First-principles data

Formula	Symmetry	Case	Functional	Remark	Computed energy band gap [eV]
LiSn3BiTe5	R3m	(11-20) surface, 6.6 Å film	HSE	-	0.7
AuBaMg2	Cmcm, no. 63	-	HSE	-	0.0
(11-20) Rh2Sn3 surface	P63/mmc, no. 194	4.2 Å film	HSE	-	0.0
(010) HRbS surface	P21/m, no. 11	10.1 Å film	r2SCAN+D3(BJ)	-	3.6
SbSe2	P-3m1, no. 164	2D sheet, 5 layers	r2SCAN+rVV10	-	0.0
YScPd	P-62m	(10-10) surface, 18.3 Å film	GGA-PBEsol	-	0.0
Ga2LaPt	-	slab cut parallel to the (001) plane, about 9 Å thick (on the ordered crystal's own axes), with Sn for the outermost Ga	HSE	-	0.0
ordered HgSe0.5Te0.5	I-42d, no. 122	-	HSEsol	-	0.0
Hf2TiGe2	P4/mbm	(101) surface, 9.8 Å film	HSE	-	0.0
(10-10) BaGa4Pt2Rh surface	R-3m, no. 166	6.1 Å film	HSE	-	0.0
PdPt3Ge2	Pmc21	-	EV93	-	0.0
(110) AgC2Rb surface	P4/mmm, no. 123	18.9 Å film	HISS	-	3.9
Ag2BaBi2	P4/nmm, no. 129	-	HSE	-	0.0
(100) AlCo2Zr2 surface	P4/mbm, no. 127	13.7 Å film	DFT-LDA	-	0.0
(110) Al2CuNi3 surface	P4/mmm, no. 123	4.1 Å film	r²SCAN	-	0.0
B2La3N4	Immm, no. 71	-	GGA-PBEsol	-	0.0
Ba6Sr2Pd	Fm-3m	(111) surface, 21.6 Å film	optB88-vdW	-	0.0
HfSe3TeTi	Pm, no. 6	2D sheet, 1 layer	HISS	doubtful	0.5
(001) CaRu4Sn6 surface	I-42m, no. 121	4.9 Å film	rMS-RPBEl	-	0.0
Ag3PSe4	I-42m, no. 121	-	M06-SX	-	1.5
GeN8SiSn2Zn4	Pm, no. 6	-	mTASK	-	1.8
Pt4Cu5Ge	P-1	(100) surface, 8.5 Å film	DFT-LDA	-	0.0
FePt4Pd	-	(101) film, about 11 Å thick	HSE	-	0.0
(11-20) C2Mo3N2Ta surface	P-6m2, no. 187	4.3 Å film	r2SCAN+SOC	-	0.0